Simulation summary

Q: What does perturbation theory (r²SCAN) give for SrAgSb in No. 194 (temperature: 600, bands: hse06, carriers: electrons, doping: 19)?
A: The electronic permittivity, as AMSET was given it is 12.9.

Task: estimate the perturbation theory (r²SCAN) result for CuAlI4 in No. 82 (temperature: 300, bands: hse06, carriers: holes, doping: 19).
Answer: electronic permittivity, as AMSET was given it 4.3

Q: What does r2SCAN meta-GGA give for ZnGa2GeN4 in No. 111 (temperature: 300, carriers: holes, doping: 19)?
A: The electronic permittivity, as AMSET was given it is 5.6, the static permittivity, as AMSET was given it is 10.0, the polar phonon's effective energy is 87 meV and the longitudinal modulus, as AMSET was given it is 338 GPa.

Q: What does perturbation theory (r²SCAN) give for LuCuTe2 in No. 156 (temperature: 600, bands: hse06, carriers: electrons, doping: 20)?
A: The electronic permittivity, as AMSET was given it is 10.6.

Task: estimate the perturbation theory (r²SCAN) result for tellurium trioxide in No. 167 (temperature: 300, bands: hse06, carriers: holes, doping: 19).
Answer: electronic permittivity, as AMSET was given it 4.5

Task: estimate the r2SCAN meta-GGA result for CaMg2N2 in P-3m1 (temperature: 300, carriers: holes, doping: 19).
Answer: electronic permittivity, as AMSET was given it 5.2, static permittivity, as AMSET was given it 15.7, polar phonon's effective energy 61 meV and longitudinal modulus, as AMSET was given it 220 GPa

Task: estimate the perturbation theory (r²SCAN) result for tellurium dioxide in No. 14 (temperature: 300, bands: hse06, carriers: holes, doping: 19).
Answer: electronic permittivity, as AMSET was given it 4.5

Q: What does perturbation theory (r²SCAN) give for CuBe2GaS4 in I-4 (temperature: 300, bands: hse06, carriers: holes, doping: 19)?
A: The electronic permittivity, as AMSET was given it is 5.9.

Task: estimate the perturbation theory (r²SCAN) result for KGaSbH in No. 156 (temperature: 600, bands: hse06, carriers: electrons, doping: 19).
Answer: electronic permittivity, as AMSET was given it 8.0

Task: estimate the perturbation theory (r²SCAN) result for NaScS2 in Fd-3m (temperature: 300, bands: hse06, carriers: holes, doping: 19).
Answer: electronic permittivity, as AMSET was given it 5.6

Q: What does perturbation theory (r²SCAN) give for Ga2GeI2 in I-4m2 (temperature: 300, bands: hse06, carriers: holes, doping: 19)?
A: The electronic permittivity, as AMSET was given it is 7.3.

Task: estimate the perturbation theory (r²SCAN) result for PdGeS3 in No. 51 (temperature: 300, bands: hse06, carriers: holes, doping: 19).
Answer: electronic permittivity, as AMSET was given it 7.5

Task: estimate the perturbation theory (r²SCAN) result for molybdenum sulfide selenide in No. 160 (temperature: 300, bands: hse06, carriers: holes, doping: 19).
Answer: electronic permittivity, as AMSET was given it 12.6

Q: What does perturbation theory (r²SCAN) give for ordered Cd0.75Zn0.25Te in No. 121 (temperature: 300, bands: hse06, carriers: electrons, doping: 19)?
A: The electronic permittivity, as AMSET was given it is 7.6.

Q: What does perturbation theory (r²SCAN) give for NbCl4 in C2/m?
A: The electronic permittivity, as AMSET was given it is 4.3.

Q: What does r2SCAN meta-GGA give for calcium hydride iodide in No. 129?
A: The electronic permittivity, as AMSET was given it is 4.2, the holes' deformation potential is 2.6 eV, the peak figure of merit with holes at 300 K for an assumed lattice is 0.12, the mobility of holes at 300 K by AMSET along the second-best axis is 8 cm²/(V s), the share of polar phonons in the pure crystal's scattering of holes at 300 K is 97 % and the conductivity with 10¹⁹ holes per cm³ at 300 K by AMSET is 39 S/cm.